Formula & Symmetry & Case & Theory & Remark & Result \\
\hline
tetragonal titanium aluminide & P4/mmm, no. 123 & S trapped at a vacancy of Ti, S coordinated by 4 Ti and 8 Al, vacancy formation energy included, S referenced to S₂ gas and removed Ti to elemental Ti & PBEsol on rescaled r2SCAN geometries & not checked against measurements; run without spin, though r2SCAN would give the crystal moments & solution energy (without zero-point energy) -0.97 eV; solution energy (with zero-point energy from r2SCAN) -0.95 eV \\
interstitial Zn atom in Si-rich hydrogenated amorphous silicon nitride (a-SiN:H) containing 13 at.% H & - & charge state 0, averaged over the lowest-energy site in each cell & r2SCAN & not checked against measurements; the glass is a bond-switching model & solution energy (against bulk Zn) 0.91 eV; solution energy (against a free Zn atom) -0.57 eV \\
an extra Mo atom in amorphous TiO2 & - & charge +4, Fermi level at mid-gap, mean over cells' lowest sites & HSE06 on r2SCAN geometries & not checked against measurements; a learned potential made the glass; charge or spin leaves the guest in some cells; an electronic state is unsure & solution energy (against a free Mo atom) -9.47 eV \\
a-Si₂N₂O & - & one triplet O2 molecule, lowest-energy site in one cell, centered 2.62 Å from the nearest atom of the pristine glass, shortest O–O contact 2.67 Å & PBE0-D3(BJ) on r2SCAN+rVV10 geometries & not checked against measurements; a learned potential made the glass; the search can miss sites where the gas takes an electron or reacts & solution energy (from the free gas, negative if bound) 0.11 eV \\